DFT results

Crystal, System, Method, Remark, net atomic charge of vanadium in the Hirshfeld scheme [e], Minimum Hirshfeld charge on a single Cl atom [e], Maximum Hirshfeld atomic charge q_max(Cl) [e], q_Hirshfeld(NHC(CH3)3) [e]
gaseous VCl3(NHtBu)⁺, "singlet, cation of: (tert-butylamido)trichlorovanadium", ωB97X-D3(BJ), the ion is at best metastable, 0.47, 0.04, 0.08, 0.38